With LDA, we obtain for the (010) facet of beryllium mercury telluride (BeHg₅Te₆) [Cm] (20.2 Å film) (remark: doubtful: it includes the strain energy of another functional's geometry) a surface formation energy of 0.3 J/m2.
Calculations on a substitutional lead impurity at the magnesium site (site 4 of 4) in Ca₃Mg₇Ag₄ intermetallic [C2/m] (1 in 21) with HISS yield an average DOS within approximately ±0.4 eV of the Fermi level of 0.423 states/eV per atom.
Calculations on the (110) facet of barium gallium silicide (Ba₃Ga₂Si₄) [C2/m] (7.9 Å film) with PBEsol yield an E_vac − EF of 3.3 eV.
Calculations on FMnO₃Sr₂ [P4/nmm] with optB88-vdW (remark: not the ground state; doubtful: it includes the strain energy of another functional's geometry) yield a formation energy from the elements of -3.1 eV atom⁻¹.
With HSE06, we obtain for a substitutional gallium impurity at the boron site (site 5 of 5) in magnesium boride (MgB₇) [Imma] (1 in 56) a ΔE_sub of 3.1 eV.
With CHGNet 0.3.0 (machine-learned potential), we obtain for F₃Li₃MoO₃ [R3] a cell volume per atom of 11 Å3/atom.
With rev-vdW-DF2, we obtain for the (101) surface of Pt4Au [I4/m] (10.0 Å film) an average DOS within approximately ±0.2 eV of the Fermi level of 1.553 states/eV per atom.
With PBEsol+SOC, we obtain for Al substituting for Mg in CaMgGa2 [P4/mmm] (1 in 8) (remark: doubtful) a ΔE_sub of 0.3 eV.
Calculations on ordered Pb₄CdTe₀.₅S₁.₅Se₃ [Pm] with GAM yield a directionally averaged hole effective mass (harmonic mean) of 0.270 m0.
With EAM (force field), we obtain for Ti₂MoNi intermetallic [P4/mmm] a second-order elastic constant C44 of 87.53 GPa, a polycrystalline Poisson's ratio ν (Hill average) of 0.312, a vL (polycrystal) of 5.720 km/s, a polycrystalline transverse sound velocity of 2.990 km/s and an elastic Debye temperature θD of 399.4 K.
With r2SCAN, we obtain for a neutral O vacancy (next to 2 Ru and 1 W) in WRuO4 [Cmmm] (24-atom cell, from the pure elements) a formation energy E_f of 4.5 eV.
With HSE12s, we obtain for the (11-20) surface of HfV3C4 [R-3m] (7.5 Å film) (remark: doubtful: it includes the strain energy of another functional's geometry) a surface formation energy of 3.1 J/m2.
With PBEsol, we obtain for neutral interstitial hydrogen in yttrium ruthenium palladium silicide (YRuPdSi₂) [I4̄m2] (25-atom cell, from the pure elements) a formation energy E_f of 0.1 eV.
Calculations on uranium lanthanum oxide (ULa₂O₆) [P3̄m1] with HISS+SOC yield a calculated VBM–CBM gap of 3.7 eV.
Calculations on a substitutional bismuth impurity at the zirconium site (site 1 of 2) in zirconium tin sulfide (Zr₄SnS₈) [R3̄m] (1 in 8) with r2SCAN+SOC yield a ΔE_sub of 4.3 eV.
Calculations on a neutral Pt vacancy (site 3 of 4) in Pt4CuAl7 [R3m] (48-atom cell) with r2SCAN yield an average outward breathing displacement of the defect's nearest neighbours of -0.052 angstrom and a maximum host-atom displacement of 0.382 angstrom.